SrAgSn intermetallic (space group P6̄m2)
functional: MACE-MPA-0 (machine-learned potential)
ΔH_f: -0.52 eV/atom

HfIr₅Al₄ intermetallic (space group P4/mmm)
functional: DFT (PBEsol)
ΔH_f: -0.96 eV/atom

iridium telluride (Ir₃Te₂) (space group R32)
functional: mBEEF
ΔH_f: 0.13 eV/atom

SrCaP₄O₈ (space group Cm)
functional: SCAN+rVV10
photon energy at which the absorption coefficient reaches 10 μm⁻¹: 3.865 eV
R(589 nm): 10.92 %
real refractive index (589 nm): 1.987
extinction coefficient at 589 nm: 0.000
real refractive index (193 nm): 2.193
extinction coefficient at 193 nm: 0.508

strontium platinum copper germanide (SrPtCuGe₂) (space group I4̄m2)
functional: MACE-MPA-0 (machine-learned potential)
ΔH_f: -0.57 eV/atom

silver gold antimonide (Ag₂AuSb₄) (space group C2/m)
functional: MS-PBEl
ΔH_f: 0.03 eV/atom

C3H12BN (space group R3m)
functional: rVV10
average electron effective mass: 0.83 mₑ

CSe₂ (space group P4₂/mnm)
functional: HSE06 hybrid DFT
calculated minimum direct band gap: 2.917 eV

MgLaNi₂Bi₂ intermetallic (space group P3̄m1)
functional: DFT-LDA
density of states N(E) averaged over approximately E_F ± 0.2 eV: 0.607 states/eV per atom

rubidium silver hafnium selenide (Rb₂Ag₂HfSe₄) (space group C222), same cell size and shape as Rb₂Ag₂HfS₄
functional: HSE06 hybrid DFT
calculated band-gap energy: 2.66 eV

In₅PSb₄ (space group Cmmm), at 1 gigapascals
functional: r2SCAN meta-GGA
density of states N(E) averaged over approximately E_F ± 0.2 eV: 0.437 states/eV per atom

InSb (space group Pmna)
functional: optB88-vdW
density of states N(E) averaged over approximately E_F ± 0.4 eV: 0.533 states/eV per atom

ZnNi₅ intermetallic (space group Cmmm), +3% axial strain along [100] at fixed cross-section
functional: HSE06 hybrid DFT
density of states N(E) averaged over approximately E_F ± 0.2 eV: 0.353 states/eV per atom
spin polarization ratio near the Fermi energy: -40.41 %
maximum site-projected spin moment: 0.822 Bohr magnetons

Ba2MnP2O8 (space group C2/m)
functional: HSE06 hybrid DFT
maximum site-projected spin moment: 4.352 Bohr magnetons

Na2CdSiSe4 (space group I-42m)
functional: DFT (PBEsol)
remark: without LO-TO splitting
maximum zone-center phonon frequency (no LO-TO splitting): 432 cm^-1

Li₂HgSiS₂Se₂ (space group Fmm2)
functional: PET-OMat-S+D3(BJ) (machine-learned potential)
bulk modulus: 42 GPa